{"compound": "ordered Mg₀.₂₅Hg₀.₇₅Te", "space_group": "#31", "method": "r2SCAN+rVV10", "Hg 5d orbital occupancy per atom": 10, "centroid of the occupied Hg 5d PDOS (E_VBM = 0) [eV]": -6.82, "Te 5s orbital occupancy per atom": 1.9, "centroid of the occupied Te 5s PDOS (E_VBM = 0) [eV]": -11.07, "Te 5p orbital occupancy per atom": 5.0, "centroid of the occupied Te 5p PDOS (E_VBM = 0) [eV]": -2.18}
{"compound": "silver copper cadmium fluoride (AgCuCd₂F₈)", "space_group": "#2", "method": "r2SCAN+U", "F 2p orbital occupancy per atom": 5.7, "centroid of the occupied F 2p PDOS (E_VBM = 0) [eV]": -3.07}
{"compound": "chromium nickel boride (Cr₂NiB₂)", "space_group": "#127", "method": "DFT (r2SCAN)", "Cr 3d orbital occupancy per atom": 5.1, "centre of gravity of the occupied Cr 3d states with respect to the Fermi energy [eV]": -2.55, "Ni 3d orbital occupancy per atom": 8.7, "centre of gravity of the occupied Ni 3d states with respect to the Fermi energy [eV]": -2.58, "B 2p orbital occupancy per atom": 2.6, "centre of gravity of the occupied B 2p states with respect to the Fermi energy [eV]": -4.51}
{"compound": "Ca₃Ga₂Sn₂ intermetallic", "space_group": "#71", "method": "DFT (r2SCAN)", "Ga 4s orbital occupancy per atom": 1.2, "centre of gravity of the occupied Ga 4s states with respect to the Fermi energy [eV]": -7.04, "Ga 4p orbital occupancy per atom": 2.7, "centre of gravity of the occupied Ga 4p states with respect to the Fermi energy [eV]": -2.89, "Sn 5s orbital occupancy per atom": 1.5, "centre of gravity of the occupied Sn 5s states with respect to the Fermi energy [eV]": -7.50}
{"compound": "Ti₃RhZn₂ intermetallic", "space_group": "#99", "method": "DFT (r2SCAN)", "Ti 3d orbital occupancy per atom": 3.0, "centre of gravity of the occupied Ti 3d states with respect to the Fermi energy [eV]": -1.61, "Rh 4d orbital occupancy per atom": 8.5, "centre of gravity of the occupied Rh 4d states with respect to the Fermi energy [eV]": -3.10, "Zn 3d orbital occupancy per atom": 9.9, "centre of gravity of the occupied Zn 3d states with respect to the Fermi energy [eV]": -7.37}
{"compound": "ZrNb₅ intermetallic", "space_group": "#65", "method": "DFT (r2SCAN)", "Zr 4d orbital occupancy per atom": 3.1, "centre of gravity of the occupied Zr 4d states with respect to the Fermi energy [eV]": -1.60, "Nb 4d orbital occupancy per atom": 4.3, "centre of gravity of the occupied Nb 4d states with respect to the Fermi energy [eV]": -1.59}
{"compound": "YCu₂Sb₂O₄S₂", "space_group": "#139", "method": "r2SCAN+rVV10", "Y 4d orbital occupancy per atom": 1.1, "centre of gravity of the occupied Y 4d states with respect to the Fermi energy [eV]": -5.08, "Cu 3d orbital occupancy per atom": 9.6, "centre of gravity of the occupied Cu 3d states with respect to the Fermi energy [eV]": -2.49, "Sb 5s orbital occupancy per atom": 1.6, "centre of gravity of the occupied Sb 5s states with respect to the Fermi energy [eV]": -7.60}
{"compound": "La6Sn2BiSe3", "space_group": "C2/m", "method": "r2SCAN+rVV10", "Sn 5p orbital occupancy per atom": 3.0, "centre of gravity of the occupied Sn 5p states with respect to the Fermi energy [eV]": -1.17, "Bi 6s orbital occupancy per atom": 1.5, "centre of gravity of the occupied Bi 6s states with respect to the Fermi energy [eV]": -10.63, "Bi 6p orbital occupancy per atom": 3.6, "centre of gravity of the occupied Bi 6p states with respect to the Fermi energy [eV]": -2.10}
{"compound": "LaAu₂Zn intermetallic", "space_group": "#63", "method": "DFT (r2SCAN)", "La 5d orbital occupancy per atom": 2.3, "centre of gravity of the occupied La 5d states with respect to the Fermi energy [eV]": -2.55, "La 4f orbital occupancy per atom": 0.2, "centre of gravity of the occupied La 4f states with respect to the Fermi energy [eV]": -2.11, "Au 5d orbital occupancy per atom": 9.7, "centre of gravity of the occupied Au 5d states with respect to the Fermi energy [eV]": -4.85}
{"compound": "Pd₆PtAl intermetallic", "space_group": "#123", "method": "DFT (r2SCAN)", "Pd 4d orbital occupancy per atom": 9.3, "centre of gravity of the occupied Pd 4d states with respect to the Fermi energy [eV]": -2.72, "Pt 5d orbital occupancy per atom": 9.0, "centre of gravity of the occupied Pt 5d states with respect to the Fermi energy [eV]": -2.69, "Al 3p orbital occupancy per atom": 2.0, "centre of gravity of the occupied Al 3p states with respect to the Fermi energy [eV]": -3.83}
{"compound": "La₃NiPt₂Sn₃ intermetallic", "space_group": "#189", "method": "DFT (r2SCAN)", "La 5d orbital occupancy per atom": 2.2, "centre of gravity of the occupied La 5d states with respect to the Fermi energy [eV]": -2.87, "La 4f orbital occupancy per atom": 0.2, "centre of gravity of the occupied La 4f states with respect to the Fermi energy [eV]": -2.20, "Ni 3d orbital occupancy per atom": 8.9, "centre of gravity of the occupied Ni 3d states with respect to the Fermi energy [eV]": -2.01}
{"compound": "scandium zirconium indium nitride (Sc₂Zr₄In₃N₃)", "space_group": "#15", "method": "DFT (r2SCAN)", "Sc 3d orbital occupancy per atom": 1.7, "centre of gravity of the occupied Sc 3d states with respect to the Fermi energy [eV]": -2.47, "Zr 4d orbital occupancy per atom": 2.7, "centre of gravity of the occupied Zr 4d states with respect to the Fermi energy [eV]": -2.72, "In 5s orbital occupancy per atom": 1.2, "centre of gravity of the occupied In 5s states with respect to the Fermi energy [eV]": -5.54}